r²SCAN gives SrPt2Si2 (P4/nmm) a calculated E_gap of 0.00 eV.

DD-RSH-CAM with spin-orbit coupling predicts that ordered ZnIn0.5Ga0.5AlSnN4 (Pc) has a calculated E_gap of 2.71 eV.

HSE gives PaBe4N4 (P4/nbm) a calculated E_gap of 1.50 eV.

HSE06+D3 gives BiInF8 (I4/m) a calculated E_gap of 3.66 eV.

GGA-PBEsol gives Ta4ZrAs (P4/nmm) a calculated E_gap of 0.00 eV.

HSE gives Bi4Gd2O9 (Ibam) a calculated E_gap of 2.69 eV.

HSE gives MgTiO3 (P21/c) a calculated E_gap of 4.51 eV. In experiments on MgTiO3 (R-3), the band gap is 3.7 eV (298 K).

HSE gives Mg9CaSi10As20 (C2) a calculated E_gap of 1.78 eV.